Computed values

HF together with H$_{3}$O⁺ cleaving the Si–H bond of Si(SiH$_{3}$)(OH)$_{2}$–H in water, a silicon cluster model, associative alternative to the most favorable pathway found, 1 M etchant as a preformed complex, 3 added explicit waters / ωB97M-V/SMD//B3LYP-D4 (remark: this method missed its lab check) / overall free-energy barrier ΔG‡ (25 °C, largest climb from the reactants or any earlier minimum) 68.3 kJ/mol
amorphous In-Ga mixed oxide with a molar In-to-Ga ratio of 1:5, O atom (bonded to 1 In and 2 Ga; to 3 Ga without the defect; 3.14 Å from the defect) at an O vacancy holding one H (charge +1; as H on metal; the missing O was bonded to 1 In and 2 Ga; nearest metals Ga at 1.8 Å, In at 2.3 Å, Ga at 3.0 Å, Ga at 3.6 Å and Ga at 3.7 Å) / HSE06 on r2SCAN geometries (remark: such values missed their lab check; a learned potential made the glass; includes a lasting rearrangement of the glass; the sign means little, as η is near 1) / ¹⁷O QCC (C_Q) 4.64 MHz
reaction TiCpCl3* + H* → TiCl3* + CpH* on Si-terminated C54-TiSi2(111) precovered with 13.9 H per nm², 1.36 nm² of surface per periodic cell / harmonic transition-state theory on r2SCAN+rVV10//rev-vdW-DF2 (remark: the same calculation in rev-vdW-DF2 missed its lab check on clean surfaces' barriers; the surface itself rearranges; the barrier may be too high, as the path starts above the reactants' lowest state; the layer rearranges into a higher form than its reference, and a lower one may exist; may include a further rebuilding of the surface; only an estimate, as no saddle converged; may be too fast, as any rise to the separated fragments isn't counted; further bonds break past the saddle) / log10 of the forward rate constant in site⁻¹ s⁻¹ at 200 °C and unit coverages -30.7 / log10 of the forward rate constant in site⁻¹ s⁻¹ at 300 °C and unit coverages -23.1 / log10 of the forward rate constant in site⁻¹ s⁻¹ at 400 °C and unit coverages -17.8
low-cristobalite SiO$_{2}$(101) (single-silanol coverage: 4.9 nm⁻²), band of the bend of OH bonded to Si (mixed with the Si-O stretch of OH bonded to Si; motion of the slab's own bonds; one mode per cell) at the reacting site before the step O-SiMe3* + SiH2(NEt2)2 → O-SiH2(NEt2)* + SiMe3(NEt2) (earlier: SiMe3(NMe2) binds at O-H and loses NMe2 as HNMe2), cell covering 1.6 square nanometres / r2SCAN+rVV10 (remark: not checked against measurements) / IR band intensity per simulation cell (electric field along the surface normal) 1.2 km/mol